Calculated properties

With HSE06, we obtain for Ga2Ti2O7 (space group P21/c) a calculated lowest direct band-gap energy E_dir of 5.240 eV. Calculations on ZnGePAs (space group Cc) with HSE06 yield a calculated lowest direct band-gap energy E_dir of 1.627 eV. Calculations on the (101̄0) face of trigonal AlIn₅As₆ (space group #157) (6.4 Å slab) with N12-SX yield a calculated lowest direct band-gap energy E_dir of 1.917 eV. With HSE06+D3, we obtain for hexagonal SbSeCl (space group #186) a calculated lowest direct band-gap energy E_dir of 1.593 eV. With HSEsol, we obtain for the (010) surface of CsLiCdO2 (space group P-1) (22.5 Å film) a calculated lowest direct band-gap energy E_dir of 2.630 eV. With SG4, we obtain for a (001)-oriented film of Sr₂NF (about 13 Å thick, with hydrogen in place of the outermost fluorine) a calculated lowest direct band-gap energy E_dir of 1.358 eV. Calculations on the (100) face of orthorhombic PbCaO₃ (5.9 Å slab) with HSE06 yield a calculated lowest direct band-gap energy E_dir of 2.351 eV. Calculations on the (112̄0) face of rhombohedral Ga₂InB₂P₅ (space group #160) (3.6 Å slab) with LDA yield a calculated lowest direct band-gap energy E_dir of 1.555 eV. With HSE06, we obtain for rhombohedral B₄P₂AsSb (space group #160) a calculated lowest direct band-gap energy E_dir of 2.356 eV and a hole conductivity effective mass (directional harmonic mean) of 0.290 m_0. Calculations on monoclinic TiBaO₃ (space group #11) with HISS yield a calculated lowest direct band-gap energy E_dir of 6.134 eV. As measured, TiBaO3 (P4mm) has a smallest direct gap of 3.05 eV (298 K, optical absorption). With HSE06, we obtain for the (110) surface of BaSrTe2 (space group P4/mmm) (17.0 Å film) a calculated lowest direct band-gap energy E_dir of 2.435 eV. With r²SCAN, we obtain for the (001) face of monoclinic WScN₃ (space group #11) (7.5 Å slab) a calculated lowest direct band-gap energy E_dir of 2.492 eV. Calculations on rhombohedral BiInCs₂I₆ (space group #148) with r2SCAN+D3(BJ) yield a calculated lowest direct band-gap energy E_dir of 0.734 eV. With r2SCAN+D3(BJ), we obtain for orthorhombic Ga₄Se₃S (space group #26) a calculated lowest direct band-gap energy E_dir of 1.550 eV. With HSE06+D3(BJ), we obtain for a nanosheet of monoclinic Pt₂STe₃ (space group #12) (thickness 1 layer) a calculated lowest direct band-gap energy E_dir of 1.017 eV. Calculations on the (112̄0) face of rhombohedral AlInAsSb (space group #160) (4.3 Å slab) with HSE06 yield a calculated lowest direct band-gap energy E_dir of 2.200 eV.